N3 S2 Se1 Y6 (C2/m) by DFT-r2SCAN -> mean net atomic charge of Y from Bader analysis 1.80 e, mean net atomic charge of N from Bader analysis -2.07 e, mean net atomic charge of Se from Bader analysis -1.47 e, mean net atomic charge of S from Bader analysis -1.54 e